Simulation summary

Sr2ZnP2 (Cmc21)
functional: HSEsol
magnetization M: 0.00 μB per atom

Ga2BiP (I-42d), interstitial Al
functional: a hydrogen-like model (on r2SCAN+rVV10's band mass)
remark: a hydrogen-like estimate
donor transition level below the conduction band minimum: 0.00 eV

Zn2SnSiP4 (I-4)
functional: r²SCAN
crystallographic density Dx: 4.03 g/cc
E_compound − E_competing phases: 9 meV atom⁻¹
cohesive energy per atom: 3.38 eV atom⁻¹

Na2BeSiO4 (Pca2_1)
functional: r²SCAN
magnetization M: 0.00 μB per atom